Simulation summary

Hg3(AsO4)Cl (space group P213) by r²SCAN → mean Bader charge (Hg) 0.81 e, mean Bader charge (As) 2.78 e, mean Bader charge (O) -1.16 e, mean Bader charge (Cl) -0.60 e
Mg1 N1 Zr3 (space group Pmmm, #47) by r²SCAN → mean Bader charge (Mg) 1.14 e, mean Bader charge (Zr) 0.39 e, mean Bader charge (N) -2.29 e
Ni3 Pd3 Pt1 (space group R-3, #148) by r²SCAN → mean Bader charge (Ni) 0.29 e, mean Bader charge (Pd) -0.13 e, mean Bader charge (Pt) -0.47 e
Na5LiBr6 (space group C2/m) by r²SCAN+rVV10 → mean Bader charge (Na) 0.87 e, mean Bader charge (Li) 0.92 e, mean Bader charge (Br) -0.88 e
Ru2 V1 Zn1 (space group Fm-3m, #225) by r²SCAN → mean Bader charge (V) 1.19 e, mean Bader charge (Ru) -0.71 e, mean Bader charge (Zn) 0.24 e
Tl2YNpO6 (space group Fm-3m) by r²SCAN → mean Bader charge (Tl) 0.77 e, mean Bader charge (Y) 2.28 e, mean Bader charge (Np) 2.93 e, mean Bader charge (O) -1.12 e
Ra2MnPaO6 (space group I4/mmm) by r²SCAN+U → mean Bader charge (Ra) 1.62 e, mean Bader charge (Mn) 1.82 e, mean Bader charge (Pa) 2.84 e, mean Bader charge (O) -1.32 e
Ac1 Co3 F12 K2 (space group R-3, #148) by r²SCAN+U → mean Bader charge (K) 0.92 e, mean Bader charge (Co) 1.71 e, mean Bader charge (Ac) 2.50 e, mean Bader charge (F) -0.79 e
Co1 Ge2 Pd1 Y1 (space group I-4m2, #119) by r²SCAN → mean Bader charge (Y) 1.74 e, mean Bader charge (Co) -0.06 e, mean Bader charge (Pd) -0.79 e, mean Bader charge (Ge) -0.45 e
C4 F6 Mo1 O4 (space group P-1, #2) by r²SCAN+U+rVV10 → mean Bader charge (Mo) 1.51 e, mean Bader charge (C) 1.86 e, mean Bader charge (O) -1.24 e, mean Bader charge (F) -0.67 e
NiRh3Ge (space group Cmcm) by r²SCAN → mean Bader charge (Ni) 0.27 e, mean Bader charge (Rh) -0.25 e, mean Bader charge (Ge) 0.48 e
Ag2 O6 Te1 Ti1 (space group R3, #146) by r²SCAN → mean Bader charge (Ag) 0.74 e, mean Bader charge (Ti) 2.33 e, mean Bader charge (Te) 3.38 e, mean Bader charge (O) -1.20 e